Simulation summary

Calculations on a Si atom (in Cl2HSi; bonded to H and 2 Cl, and to O of the surface) of reacted SiHCl3 (split into Cl2HSi (on O) and Cl (on In)) on bare bixbyite In2O3(111) (coverage 0.56 per nm²) with r2SCAN on r2SCAN+rVV10 geometries (remark: other products may be lower) yield a Bader charge of Si (ground state) of 2.90 e, a Bader charge of Si (with the core hole, counting its charge) of 2.45 e and an adsorbate's gain of Bader electrons with the core hole (which overstates the charge transfer) of 0.32. Calculations on BaTiO<sub>3</sub> (perovskite, 8 f.u. cell, 1 Cd in place of Ba) (stress-free, space group Amm2, pseudocubic axes a ≤ b ≤ c) with DFT-LDA (remark: not checked against measurements; functionals give different space groups; one mode may be slightly unstable; includes local shifts around the defects) yield a mean polar displacement of Ti along a of 0.000 Å, a mean polar displacement of Ti along b of 0.109 Å and a mean polar displacement of Ti along c of 0.109 Å. With r2SCAN on HSE06 geometries, we obtain for a zinc substitutional on silicon (Zn<sub>Si</sub>) in 3C-silicon carbide (3C polytype, q = +1, S = 3/2, ~T<sub>d</sub>) (remark: such values missed their lab check; not corrected for spin contamination; values under 150 MHz may be the supercell's) a zero-field splitting D (spin-spin part only) of 0.00 MHz and a size of the zero-field splitting E (spin-spin part only) of 0.00 MHz. Calculations on an interstitial titanium atom (Ti<sub>i</sub>) in RhSi (rhodium silicide) (Pnma, orthorhombic) with RPBE on r2SCAN geometries (remark: not checked against measurements) yield a solution energy (against bulk Ti) of 2.46 eV.